Task: estimate the r2SCAN+rVV10 result for Hg2NpO4 [P-1] (T/K = 300).
Answer: a-axis κ_ph within one 100 nm crystallite 4.0 W/mK, phonon thermal conductivity in the b direction inside one 100 nm grain 1.5 W/mK and lattice thermal conductivity κ_L of an individual 100 nm crystallite along the c axis 2.4 W/mK

Q: What does DFT-r2SCAN give for ZrNF [P21/c] (T/K = 300)?
A: The a-axis κ_ph within one 100 nm crystallite is 3.3 W/mK, the phonon thermal conductivity in the b direction inside one 100 nm grain is 6.4 W/mK and the lattice thermal conductivity κ_L of an individual 100 nm crystallite along the c axis is 7.7 W/mK.

Q: What does r2SCAN+rVV10 give for TiSb3S8 [R-3m] (T/K = 600) (remark: metallic, and in good metals electrons carry most of the heat; the lattice part leaves out scattering by electrons, so may be too high)?
A: The a-axis κ_ph within one 100 nm crystallite is 2.6 W/mK, the phonon thermal conductivity in the b direction inside one 100 nm grain is 2.6 W/mK and the lattice thermal conductivity κ_L of an individual 100 nm crystallite along the c axis is 0.59 W/mK.

Q: What does DFT-r2SCAN give for MgGe(BO3)2 [R-3] (T/K = 300)?
A: The a-axis κ_ph within one 100 nm crystallite is 15 W/mK, the phonon thermal conductivity in the b direction inside one 100 nm grain is 15 W/mK and the lattice thermal conductivity κ_L of an individual 100 nm crystallite along the c axis is 7.5 W/mK.

Task: estimate the DFT-r2SCAN result for CaB4O7 [Pmn21] (T/K = 600).
Answer: a-axis κ_ph within one 100 nm crystallite 3.6 W/mK, phonon thermal conductivity in the b direction inside one 100 nm grain 5.3 W/mK and lattice thermal conductivity κ_L of an individual 100 nm crystallite along the c axis 5.3 W/mK

Q: What does DFT-r2SCAN give for Cu2SiSeS2 [Imm2] (at 300 K)?
A: The a-axis κ_ph within one 100 nm crystallite is 3.3 W/mK, the phonon thermal conductivity in the b direction inside one 100 nm grain is 1.9 W/mK and the lattice thermal conductivity κ_L of an individual 100 nm crystallite along the c axis is 1.7 W/mK.

Q: What does r2SCAN+rVV10 give for BaZnMnTe3 [Cmcm] (T/K = 300)?
A: The a-axis κ_ph within one 100 nm crystallite is 1.2 W/mK, the phonon thermal conductivity in the b direction inside one 100 nm grain is 0.55 W/mK and the lattice thermal conductivity κ_L of an individual 100 nm crystallite along the c axis is 0.50 W/mK.

Q: What does DFT-r2SCAN give for AgAsTeO6 [P-31c] (at 300 K)?
A: The a-axis κ_ph within one 100 nm crystallite is 5.4 W/mK, the phonon thermal conductivity in the b direction inside one 100 nm grain is 5.4 W/mK and the lattice thermal conductivity κ_L of an individual 100 nm crystallite along the c axis is 0.86 W/mK.